First-principles data

formula	space group	system	theory	remark	result
trigonal ScGe2SbTe5	P3m1	+1% biaxial strain parallel to (0001)	rev-vdW-DF2	doubtful	electron effective mass m* 0.27 m₀
Mg2ZnO3	P-3m1	+3% uniaxial strain along [0001]	DFT-LDA	-	calculated minimum direct band gap 2.721 eV
InGaAs2	P3m1	-	PBEsol+D3(BJ)	-	volume per atom 25 Å^3/atom
orthorhombic Ti2CdSi	Pmmm	+1.8% shear deformation between [010] and [100]	r2SCAN meta-GGA	-	electronic density of states near the Fermi level (within about 0.2 eV) 0.793 states/eV per atom; Fermi-surface average of v_F 2.579 10⁵ m/s; strain energy per atom 1.405 meV per atom; stress in shear 1.546 GPa